crystal  space group  functional  ΔE$_f$ [eV per atom]
W3Ge4  I4/mmm  PBEsol  -0.02